| Compound | Symmetry | System | Theory | Remark | Result |
|---|---|---|---|---|---|
| Sr$_{3}$BaSb$_{2}$O | I4mm, #107 | at a temperature of 300 K | r2SCAN+rVV10 | - | median speed (heat carriers along the worst direction) 1.7 km/s; median lifetime (heat carriers along the worst direction) 28 ps |
| MgAs2O6 | P-31m | electrons | r2SCAN+SOC | - | highest power factor over relaxation time (300 K) 2.6 ×10¹⁰ W/(m K² s); highest power factor over relaxation time (600 K) 7.1 ×10¹⁰ W/(m K² s); highest power factor over relaxation time (900 K) 13 ×10¹⁰ W/(m K² s) |
| Th$_{2}$B$_{2}$C$_{3}$ | Pnnm, #58 | - | HSE06+SOC | - | undoped conductivity over relaxation time (c, 300 K) 160 ×10¹⁸ per Ω m s; undoped conductivity over relaxation time (c, 600 K) 160 ×10¹⁸ per Ω m s; undoped conductivity over relaxation time (c, 900 K) 170 ×10¹⁸ per Ω m s |
| β-Rb$_{2}$CO$_{3}$ | Pnma, #62 | - | r²SCAN | - | highest polar longitudinal frequency 1498 cm-1 |
| Pb$_{3}$Li$_{14}$Cs$_{2}$O$_{14}$ | Immm, #71 | - | r²SCAN | - | energy of formation -1.76 eV per atom |
| In$_{2}$ScFeO$_{6}$ | R3, #146 | at a temperature of 300 K | r2SCAN+U | - | frequency below which heat is carried (50%) 67 cm-1; frequency below which heat is carried (90%) 146 cm-1 |
| Sr5Ge2N6 | C2/c | - | r²SCAN | - | volume 17.5 Å³ per atom |
| AgYSrSe$_{3}$ | P2$_{1}$/m, #11 | at a temperature of 300 K | r2SCAN+rVV10 | - | lattice thermal conductivity (a) 1.3 W/(m K); lattice thermal conductivity (b) 1.9 W/(m K); lattice thermal conductivity (c) 1.1 W/(m K) |
| BaTiO3 | C2/c | - | r²SCAN | - | rms displacement along one axis at 0 K (Ba) 0.038 Å; rms displacement along one axis at 0 K (Ti) 0.041 Å; rms displacement along one axis at 0 K (O) 0.062 Å |
| GaCuSeS | Cc, #9 | - | r²SCAN | - | mean on site force constant (Cu) 65 N/m; mean on site force constant (Ga) 162 N/m; mean on site force constant (Se) 151 N/m; mean on site force constant (S) 161 N/m |
| InScBi$_{2}$O$_{6}$ | R3, #146 | at a temperature of 300 K | r²SCAN | - | lattice thermal conductivity within one 100 nm grain (a) 2.4 W/(m K); lattice thermal conductivity within one 100 nm grain (b) 2.4 W/(m K); lattice thermal conductivity within one 100 nm grain (c) 2.1 W/(m K) |
| CaAuSb | P63/mmc | holes | r2SCAN+SOC | The undoped crystal's own electrons and holes change the coefficient by 10 μV/K or more up to 10²⁰ per cm³ at 300 K, up to 10²⁰ at 600 K and up to 10²⁰ at 900 K, and the second set's often at heavier doping and lower temperature too. Those values, of which some even have their sign reversed, hang on the overlap, and on giving electrons and holes the same relaxation time. r2SCAN can close a real gap | Seebeck coefficient at 600 K (doping 1e+18 per cm³) 5 μV/K; Seebeck coefficient at 600 K (doping 1e+19 per cm³) 8 μV/K; Seebeck coefficient at 600 K (doping 1e+20 per cm³) 18 μV/K; Seebeck coefficient at 600 K (doping 1e+21 per cm³) 28 μV/K |